First-principles data

CaGaInS4 (P4/nbm)
functional: LMBJ
mh* (harmonic average over directions): 1.024 m_e

GeSSe (I212121)
functional: TASK
remark: doubtful
mh* (harmonic average over directions): 1.425 m_e

Ca2SnTe3 (No. 164)
functional: DFT-PBEsol
mh* (harmonic average over directions): 0.309 m_e
GH: 24.81 GPa
Young's modulus (Voigt–Reuss–Hill average): 62.20 GPa
stiffness matrix element C11: 71.87 GPa
stiffness matrix element C12: 21.04 GPa

CsLiAgCl2I (No. 4)
functional: DFT (LDA)
remark: doubtful
mh* (harmonic average over directions): 1.693 m_e

Sn3SSe5 (No. 156)
functional: optPBE-vdW
mh* (harmonic average over directions): 0.557 m_e

Au2MgSiTe4 (No. 82)
functional: DFT (r2SCAN)
mh* (harmonic average over directions): 0.171 m_e

GeSn2SiO8 (No. 35)
functional: DFT-PBEsol
mh* (harmonic average over directions): 1.476 m_e
GH: 116.6 GPa
Young's modulus (Voigt–Reuss–Hill average): 296.8 GPa
VRH Poisson's ratio: 0.273
longitudinal wave velocity of the polycrystalline aggregate: 7.731 km/s

Y2Se3 (No. 12)
functional: mBJ
mh* (harmonic average over directions): 0.650 m_e

Cd2PbS2Te (No. 44)
functional: TPSS
remark: doubtful: it relaxed to a cell whose proportions differ from the given one's by over 8%
mh* (harmonic average over directions): 0.779 m_e

Be2CuInS4 (No. 121)
functional: MVS
mh* (harmonic average over directions): 0.701 m_e

MgCd2ZnS4 (Pm)
functional: DFT-PBEsol
mh* (harmonic average over directions): 0.461 m_e
GH: 20.28 GPa
Young's modulus (Voigt–Reuss–Hill average): 55.01 GPa
maximum zone-centre vibrational frequency of the computational cell: 354.0 cm-1
VRH Poisson's ratio: 0.356
longitudinal wave velocity of the polycrystalline aggregate: 4.730 km/s

Rb2NaLi3H6 (No. 5)
functional: r2SCAN+D3(BJ)
mh* (harmonic average over directions): 0.636 m_e
maximum zone-centre vibrational frequency of the computational cell: 1152 cm-1